First-principles data

A lanthanum dopant on an yttrium site in YAl6 (P4/nbm) (1/4 substitution) was studied in WC, where its density of states within about 0.4 eV of the Fermi level equals 0.286 states/eV per atom.

Within vdW-DF-C09, an aluminum dopant on an indium site (14-fold site) in LaY2In3 (P4/mmm) (1/12 substitution) is found to have a density of states within about 0.4 eV of the Fermi level of 0.640 states/eV per atom.

An antimony dopant on an iron site in cubic BaFeO3 (Pm-3m) (1/7 substitution) was studied in HSE06, where its density of states within about 0.4 eV of the Fermi level equals 0.083 states/eV per atom, its spin polarisation near the Fermi level equals 99.80 %, its net spin moment of the cell equals 25 μB and its largest spin moment on one atom equals 3.696 μB.

A neutral platinum-site vacancy in Co2PtNi3 (C2/m) (36-atom supercell) was studied in r2SCAN, where its density of states within about 0.4 eV of the Fermi level equals 1.008 states/eV per atom, its spin polarisation near the Fermi level equals -71.31 %, its net spin moment of the cell equals 37.55 μB and its largest spin moment on one atom equals 2.001 μB.

A carbon dopant on a nitrogen site (site 2 of 4) in ordered Hf0.125Zr0.875N (P-6m2) (doped with 12.5% carbon) was studied in HSE06, where its density of states within about 0.4 eV of the Fermi level equals 0.191 states/eV per atom.

A potassium dopant on a barium site in BaRhIrSn2 (I-4m2) (1/5 substitution) was studied in PBEsol, where its density of states within about 0.4 eV of the Fermi level equals 0.400 states/eV per atom.

Within rVV10, ZrI2Cl (Amm2) is found to have a density of states within about 0.4 eV of the Fermi level of 0.632 states/eV per atom, a shear modulus (Hill average) of 6.63 GPa, a Young's modulus (Hill average) of 17.37 GPa and a Poisson's ratio (Hill average) of 0.310.

Within optB86b-vdW, a selenium dopant on a nitrogen site in CaCo2B2N (I4/mmm) (1/5 substitution) is found to have a density of states within about 0.4 eV of the Fermi level of 0.694 states/eV per atom, a spin polarisation near the Fermi level of -6.62 %, a net spin moment of the cell of 0.508 μB and a largest spin moment on one atom of 0.125 μB.

Within PBEsol, a neutral germanium-site vacancy in Ta2Mn3Ge (P63/mmc) (36-atom supercell) is found to have a density of states within about 0.4 eV of the Fermi level of 1.059 states/eV per atom, a spin polarisation near the Fermi level of 37.70 %, a net spin moment of the cell of 13.26 μB and a largest spin moment on one atom of 1.078 μB.

rock-salt InAs (Fm-3m) was studied in PBEsol (remark: doubtful), where its density of states within about 0.4 eV of the Fermi level equals 0.434 states/eV per atom.

Within r2SCAN, a silver dopant on a cobalt site in Ba2UCoO6 (Fm-3m) (1/4 substitution) (remark: doubtful) is found to have a density of states within about 0.4 eV of the Fermi level of 0.291 states/eV per atom and a spin polarisation near the Fermi level of -57.15 %.

ZrPt2Si2 (P4/nmm) was studied in r2SCAN, where its density of states within about 0.4 eV of the Fermi level equals 0.370 states/eV per atom.